Formula	Symmetry	Theory	Remark	Result
SrRu8O20	P-421m	DFT-r2SCAN	-	largest atomic magnetic moment 1.30 μB; Js 0.00 T; energy change from FM to the most stable non-FM ordering -38 meV per magnetic atom
Ti2Nb4N3Cl4F2	C2/m	r2SCAN+D4	the magnetic order is undecided	largest atomic magnetic moment 0.24 μB; Js 0.05 T; absolute spin polarisation at the Fermi level 18 %; energy change from FM to the most stable non-FM ordering 0.0 meV per magnetic atom